Computed values

[r2SCAN ΔSCF] beta-Si3N4 (space group P63/m), P on Si's site next to interstitial O, charge -1, atom: P with 1 O at 1.49 Å and 3 N at 1.66 to 1.69 Å, part of the defect (remark: such values missed their lab check, which had only other elements): core-level P 2p binding-energy shift (relative to P on Si's site at charge +1) = -1.74 eV, initial-state part of the P 2p shift (relative to P on Si's site at charge +1) = -1.88 eV, final-state (screening) part of the P 2p shift (relative to P on Si's site at charge +1) = 0.14 eV
[r2SCAN ΔSCF] cubic gallium monophosphide, interstitial P (P_i), charge -1, atom: P with 1 P at 2.12 Å and 2 Ga at 2.25 to 2.29 Å, part of the defect (remark: such values missed their lab check, which had only other elements): core-level P 2p binding-energy shift (relative to the perfect crystal) = -1.36 eV, initial-state part of the P 2p shift (relative to the perfect crystal) = -1.33 eV, final-state (screening) part of the P 2p shift (relative to the perfect crystal) = -0.03 eV
[PBEsol ΔSCF on r2SCAN geometries] zinc-blende indium monophosphide (space group F-43m, No. 216), Si incorporated on the In sublattice (SiIn), charge +1, atom: P with 1 Si at 2.30 Å and 3 In at 2.62 to 2.63 Å, 2.3 Å from the defect (remark: such values missed their lab check, which had only other elements; one k-point can split like atoms by about 0.3 eV): core-level P 2p binding-energy shift (relative to the perfect crystal) = 0.62 eV